Calculated properties

We ran ωB97M-V//ωB97X-D3(BJ) on the gas-phase dissociation Se(NH2)(NHtBu)⁻ → Se(NH2) + NHtBu⁻ (remark: not checked against measurements; the ion is at best metastable) and found that its dissociation energy at 0 K is 1.22 eV.
When Zr-site Sc adjacent to Zr-site Nb in baddeleyite (zirconia) (charge +1, spin 1/2, about C1 symmetry, nucleus: O with 3 Zr at 2.04 to 2.18 Å, 2.87 Å from the atom with the most spin) is calculated with HSE06 (remark: a lower, rearranged state exists), the Np↑ − Np↓ in the atom's PAW sphere is 0.029 electrons.